Calculated properties

Task: estimate the PBEsol + Landauer transport result for the fcc Ir(111)/Ir(111) interface with 3.5 × 10¹⁴ H atoms/cm² between the two sides (stack given from the bottom upwards, close-packed rows parallel, two leads in alignment) (remark: the same calculation in r2SCAN missed its lab check on sharp joins of pure metals; an idealized interface).
Answer: area-normalized resistance 0.154 fΩ m², mean electron reflection probability 22.6 % and conductance per area from the Landauer formula 1.468 ×10¹⁵ S/m²

Task: estimate the PBEsol with spin–orbit coupling + Landauer transport result for the Σ13 (31-40) twin boundary in WC-type TaN (remark: the same calculation in r2SCAN missed its lab check on pure metals' clean boundaries; a lower structure may exist; sensitive to the cell, as the crystal has few channels; may not be converged).
Answer: area-normalized resistance 874 fΩ m², mean electron reflection probability 93.8 % and conductance per area from the Landauer formula 0.001074 ×10¹⁵ S/m²